Simulation summary

MgHfN2 (I41/amd), temperature: 750; Boltzmann equation in r2SCAN; mean lattice thermal conductivity at 750 K by the Boltzmann equation in r2SCAN: 5.29 W/(m K); lattice thermal conductivity in its worst direction at 750 K by the Boltzmann equation in r2SCAN: 4.97 W/(m K); ratio of the best direction's lattice thermal conductivity to the worst's at 750 K by the Boltzmann equation in r2SCAN: 1.10; mean width of the phonons, as a share of their frequency, at 750 K by the Boltzmann equation in r2SCAN: 5.38 %; share of the lattice thermal conductivity that is tunnelling between modes at 750 K by the Boltzmann equation in r2SCAN: 10.07 %
NiTeO4 (P21/c), temperature: 750; Boltzmann equation in r2SCAN (remark: without scattering by spins); mean lattice thermal conductivity at 750 K by the Boltzmann equation in r2SCAN: 6.85 W/(m K); lattice thermal conductivity in its worst direction at 750 K by the Boltzmann equation in r2SCAN: 5.70 W/(m K); ratio of the best direction's lattice thermal conductivity to the worst's at 750 K by the Boltzmann equation in r2SCAN: 1.57